DFT results

Crystal, Case, Method, Remark, Initial-state O 1s core-level binding energy shift relative to the O average in the defect-free film [eV], "O 1s binding energy shift in the initial-state approximation, relative to the same atom without the defect [eV]"
a-InGaZnO4 cooled at a rate of 3 × 10¹² K/s, "O atom (bonded to 1 Ga and 2 Zn; to 1 In, 1 Ga and 2 Zn without the defect; 3.30 Å from the defect) at an O vacancy (charge +2; the missing O was bonded to 2 In, 1 Ga and 1 Zn; nearest metals In at 2.3 Å, Zn at 2.4 Å, In at 2.4 Å, Ga at 2.7 Å and Zn at 3.2 Å)", r2SCAN meta-GGA, "not checked against measurements; a learned potential made the glass; without the cell's charged background, about 0.2 eV higher per unit of positive charge; with the core hole its sign may differ", -0.15, -0.13